DFT results

compound & system & functional & remark & result \\
\hline
a-InZnO (In:Zn = 5:1) & O atom (bonded to 3 In and 1 Zn; 3.04 Å from the defect) at an O vacancy (charge +2; the missing O was bonded to 1 In and 2 Zn; nearest metals In at 2.4 Å, Zn at 2.4 Å, Zn at 2.7 Å, In at 3.6 Å and In at 3.7 Å) & HSE06 on r2SCAN geometries & such values missed their lab check; a learned potential made the glass & quadrupole coupling C_Q of ¹⁷O -1.96 MHz \\
amorphous InGaZnO4 & O atom (bonded to 2 In and 2 Zn; 3.49 Å from the defect) at an O vacancy holding two H (charge 0; as one H on metal and a hydroxyl; the missing O was bonded to 3 In; nearest metals In at 2.0 Å, In at 2.1 Å, In at 2.3 Å, Zn at 3.0 Å and Zn at 3.2 Å) & LAK on r2SCAN geometries & such values missed their lab check; a learned potential made the glass; it may ionize in a larger cell; includes a lasting rearrangement of the glass; the sign means little, as η is near 1 & quadrupole coupling C_Q of ¹⁷O -2.07 MHz \\
amorphous In-Ga-Zn oxide (In:Ga:Zn = 2:1:1) & O atom (bonded to 2 In and 1 Zn; 3.72 Å from the defect) at an O vacancy holding one H (charge +1; as H on metal; the missing O was bonded to 1 In, 1 Ga and 1 Zn; nearest metals Ga at 1.7 Å, Zn at 2.1 Å, In at 2.1 Å, In at 3.6 Å and In at 3.8 Å) & HSE06 on r2SCAN geometries & such values missed their lab check; a learned potential made the glass & quadrupole coupling C_Q of ¹⁷O 5.14 MHz \\
amorphous phase of In-Ga-Zn-O with 1:4:1 cation stoichiometry & O atom (bonded to 1 In and 2 Ga; 2.61 Å from the defect) at an O vacancy (charge 0; the missing O was bonded to 1 In and 1 Ga; nearest metals Ga at 1.6 Å, In at 1.7 Å, Ga at 2.8 Å, Zn at 3.0 Å and Ga at 3.7 Å) & DFT-r2SCAN & such values missed their lab check; a learned potential made the glass & quadrupole coupling C_Q of ¹⁷O 5.97 MHz; field-gradient asymmetry η 0.43 \\
Ga$_{2}$O$_{3}$ in the amorphous state & O atom (bonded to 3 Ga; to 4 Ga without the defect; 3.40 Å from the defect) at interstitial H (charge -1; as a hydroxyl; nearest metals Ga at 2.4 Å, Ga at 2.4 Å, Ga at 2.8 Å, Ga at 3.0 Å and Ga at 3.3 Å) & DFT-r2SCAN & such values missed their lab check; a learned potential made the glass; metals trap two of the electrons, and in HSE06 such forms are almost never as stable as charge +1; includes a lasting rearrangement of the glass & quadrupole coupling C_Q of ¹⁷O 5.15 MHz; field-gradient asymmetry η 0.39 \\
a-GaZnO (Ga:Zn = 5:1) & O atom (bonded to 2 Ga and 1 Zn; 3.08 Å from the defect) at an O vacancy holding two H (charge 0; as two H on metals; the missing O was bonded to 2 Ga and 2 Zn; nearest metals Zn at 1.8 Å, Ga at 2.0 Å, Ga at 2.1 Å, Zn at 2.3 Å and Ga at 3.3 Å) & DFT-r2SCAN & such values missed their lab check; a learned potential made the glass & quadrupole coupling C_Q of ¹⁷O 5.80 MHz; field-gradient asymmetry η 0.63 \\
a-InZnO (In:Zn = 1:3) & O atom (bonded to 4 Zn; 2.81 Å from the defect) at an O vacancy (charge 0; the missing O was bonded to 1 In and 3 Zn; nearest metals Zn at 1.7 Å, In at 1.9 Å, Zn at 1.9 Å, Zn at 2.2 Å and Zn at 3.0 Å) & LAK on r2SCAN geometries & such values missed their lab check; a learned potential made the glass; it may ionize in a larger cell & quadrupole coupling C_Q of ¹⁷O 2.20 MHz \\
amorphous phase of In-Ga-Zn-O with 1:3:2 cation stoichiometry & O atom (bonded to 2 Ga and 1 Zn; 2.91 Å from the defect) at an O vacancy holding one H (charge +1; as H on metal; the missing O was bonded to 1 In, 1 Ga and 2 Zn; nearest metals Ga at 1.8 Å, Zn at 1.9 Å, In at 2.4 Å, Zn at 2.6 Å and Ga at 3.6 Å) & DFT-r2SCAN & such values missed their lab check; a learned potential made the glass & quadrupole coupling C_Q of ¹⁷O 4.73 MHz; field-gradient asymmetry η 0.76 \\
amorphous phase of In-Ga-Zn-O with 1:1:2 cation stoichiometry & O atom (bonded to 1 Ga and 2 Zn at 1.84 to 1.93 Å) (the lower in coupling of 2 such), melt-quench model no. 5, without defects & r2SCAN with semicore states & such values missed their lab check; a learned potential made the glass & quadrupole coupling C_Q of ¹⁷O 4.25 MHz \\
amorphous phase of In-Ga-Zn-O with 5:1:6 cation stoichiometry & O atom (bonded to 2 In and 1 Zn at 1.86 to 2.08 Å), melt-quench model no. 1, without defects & LAK on r2SCAN geometries & such values missed their lab check; a learned potential made the glass & quadrupole coupling C_Q of ¹⁷O 2.80 MHz \\
a-InZnO (In:Zn = 2:1) & O atom (bonded to 3 In and 1 Zn at 2.02 to 2.26 Å), melt-quench model no. 2, without defects & r2SCAN with semicore states & such values missed their lab check; a learned potential made the glass & quadrupole coupling C_Q of ¹⁷O 2.85 MHz \\
a-InZnO (In:Zn = 1:5) & O atom (bonded to 4 Zn at 1.89 to 2.39 Å), melt-quench model no. 2, without defects & LAK on r2SCAN geometries & such values missed their lab check; a learned potential made the glass & quadrupole coupling C_Q of ¹⁷O 2.84 MHz \\
a-InGaO (In:Ga = 1:5) & O atom (bonded to 4 Ga; 2.54 Å from the defect) at interstitial H (charge +1; as a hydroxyl; nearest metals Ga at 2.4 Å, Ga at 2.5 Å, In at 2.5 Å, Ga at 2.8 Å and Ga at 2.9 Å) & DFT-r2SCAN & such values missed their lab check; a learned potential made the glass & quadrupole coupling C_Q of ¹⁷O 2.87 MHz; field-gradient asymmetry η 0.81 \\
amorphous phase of In-Ga-Zn-O with 2:1:2 cation stoichiometry & O atom (bonded to 3 In at 2.09 to 2.12 Å), melt-quench model no. 2, without defects & LAK on r2SCAN geometries & such values missed their lab check; a learned potential made the glass & quadrupole coupling C_Q of ¹⁷O 3.82 MHz \\
amorphous phase of In-Ga-Zn-O with 3:1:1 cation stoichiometry & O atom (neighbours In at 2.15 Å (which has 5 O), In at 2.25 Å (6 O), In at 2.27 Å (6 O), In at 2.52 Å (6 O); 2.76 Å from the defect) at interstitial H (charge -1; as H on metal; nearest metals Zn at 1.7 Å, In at 1.9 Å, In at 3.0 Å, In at 3.3 Å and Ga at 3.4 Å) & LAK on r2SCAN geometries & such values missed their lab check; a learned potential made the glass; usually not the lowest form at this charge & quadrupole coupling C_Q of ¹⁷O 3.00 MHz; field-gradient asymmetry η 0.32 \\
a-GaZnO (Ga:Zn = 1:1) & O atom (bonded to 2 Ga and 1 Zn; 3.44 Å from the defect) at an O vacancy (charge 0; the missing O was bonded to 1 Ga and 2 Zn; nearest metals Ga at 1.4 Å, Zn at 1.6 Å, Zn at 2.2 Å, Ga at 3.1 Å and Ga at 3.5 Å) & DFT-r2SCAN & such values missed their lab check; a learned potential made the glass & quadrupole coupling C_Q of ¹⁷O 5.09 MHz; field-gradient asymmetry η 0.37 \\
amorphous phase of In-Ga-Zn-O with 2:3:1 cation stoichiometry & O atom (bonded to 1 In, 1 Ga and 1 Zn; 3.63 Å from the defect) at interstitial H (charge +1; as a hydroxyl; nearest metals Ga at 2.6 Å, Zn at 2.6 Å, Ga at 2.6 Å, Ga at 2.9 Å and Ga at 3.3 Å) & HSE06 on r2SCAN geometries & such values missed their lab check; a learned potential made the glass & quadrupole coupling C_Q of ¹⁷O -5.31 MHz \\
amorphous phase of In-Ga-Zn-O with 1:1:4 cation stoichiometry & O atom (bonded to 2 In and 1 Zn; 3.05 Å from the defect) at an O vacancy holding two H (charge 0; as two H on metals; the missing O was bonded to 1 In and 3 Zn; nearest metals Zn at 1.9 Å, Zn at 2.1 Å, Zn at 2.3 Å, In at 2.6 Å and Zn at 3.1 Å) & LAK on r2SCAN geometries & such values missed their lab check; a learned potential made the glass & quadrupole coupling C_Q of ¹⁷O 4.86 MHz \\
a-GaZnO (Ga:Zn = 1:2) & O atom (neighbours Zn at 1.97 Å (which has 4 O), Zn at 1.99 Å (4 O), Ga at 2.06 Å (5 O), Zn at 2.11 Å (5 O); 2.62 Å from the defect) at an O vacancy (charge +2; the missing O was bonded to 4 Zn; nearest metals Zn at 2.2 Å, Zn at 2.6 Å, Zn at 3.0 Å, Ga at 3.1 Å and Zn at 3.2 Å) & LAK on r2SCAN geometries & such values missed their lab check; a learned potential made the glass; the sign means little, as η is near 1 & quadrupole coupling C_Q of ¹⁷O 2.34 MHz; field-gradient asymmetry η 0.95 \\
a-InGaO (In:Ga = 1:2) & O atom (bonded to 2 In and 1 Ga; to 1 In and 2 Ga without the defect; 2.31 Å from the defect) at interstitial H (charge -1; as a hydroxyl; nearest metals Ga at 2.5 Å, In at 2.6 Å, Ga at 2.6 Å, In at 2.8 Å and Ga at 2.9 Å) & LAK on r2SCAN geometries & such values missed their lab check; a learned potential made the glass; metals trap two of the electrons, and in HSE06 such forms are almost never as stable as charge +1; includes a lasting rearrangement of the glass & quadrupole coupling C_Q of ¹⁷O 6.18 MHz \\
amorphous phase of In-Ga-Zn-O with 3:2:1 cation stoichiometry & O atom (bonded to 2 In and 2 Zn; 3.60 Å from the defect) at an O vacancy (charge +2; the missing O was bonded to 2 In, 1 Ga and 1 Zn; nearest metals Zn at 2.5 Å, In at 2.8 Å, Ga at 2.8 Å, In at 3.3 Å and In at 3.5 Å) & HSE06 on r2SCAN geometries & such values missed their lab check; a learned potential made the glass; includes a lasting rearrangement of the glass & quadrupole coupling C_Q of ¹⁷O 2.21 MHz \\
amorphous phase of In-Ga-Zn-O with 5:1:3 cation stoichiometry & O atom (bonded to 3 In and 1 Zn; 3.83 Å from the defect) at interstitial H (charge -1; as H on metal; nearest metals Zn at 1.7 Å, In at 1.8 Å, Zn at 2.6 Å, Zn at 3.1 Å and Ga at 3.2 Å) & DFT-r2SCAN & such values missed their lab check; a learned potential made the glass; usually not the lowest form at this charge & quadrupole coupling C_Q of ¹⁷O -2.29 MHz; field-gradient asymmetry η 0.84 \\
amorphous phase of In-Ga-Zn-O with 1:3:6 cation stoichiometry & O atom (bonded to 2 Ga and 1 Zn; to 2 Ga and 2 Zn without the defect; 2.80 Å from the defect) at an O vacancy (charge 0; the missing O was bonded to 1 Ga and 2 Zn; nearest metals Ga at 1.5 Å, Zn at 1.6 Å, Zn at 2.6 Å, Ga at 2.9 Å and Zn at 3.7 Å) & LAK on r2SCAN geometries & such values missed their lab check; a learned potential made the glass; includes a lasting rearrangement of the glass & quadrupole coupling C_Q of ¹⁷O 3.93 MHz \\
amorphous phase of In-Ga-Zn-O with 4:2:3 cation stoichiometry & O atom (bonded to 1 In, 1 Ga and 1 Zn; 3.32 Å from the defect) at an O vacancy holding one H (charge -1; as H on metal; the missing O was bonded to 2 In and 1 Ga; nearest metals Ga at 1.7 Å, In at 2.1 Å, Zn at 2.7 Å, In at 3.4 Å and Zn at 3.5 Å) & HSE06 on r2SCAN geometries & such values missed their lab check; a learned potential made the glass; it may ionize in a larger cell; metals trap two of the electrons, and in HSE06 such forms are almost never as stable as charge +1; includes a lasting rearrangement of the glass & quadrupole coupling C_Q of ¹⁷O 6.68 MHz \\